First-principles data

compound	system	theory	ΔE_vac relative to the adsorbate-free surface [eV]
α-cristobalite SiO2(101) with 4.9 Q³ silanols/nm²	intact adsorbed VOCl3, surface coverage 0.61 nm⁻²	r²SCAN on r²SCAN+rVV10 geometries	0.17